Calculated properties

crystal  space group  case  functional  substitution energy [eV]
Cu8Y3Mg  Cm  Pd atom occupying a Cu lattice site (Pd_Cu) (site 3 of 4), on 1 of 24 sublattice sites  DFT-r2SCAN  -1.12